First-principles data

Formula & Method & Stretched Ir-P bond length in the TS geometry (bond breaking) [Å] & abs(ν_imag) at the TS, rigid slab [cm-1] & net charge on the adsorbate at the saddle point (Bader partitioning) [e] & ZPE(TS) − ZPE(reactant state) [eV] \\
\hline
Ir(PF₃)(ads) → Ir(ads) + PF₃(ads) on Ir(111) & rev-vdW-DF2 & 2.77 & 84 & 0.01 & -0.01 \\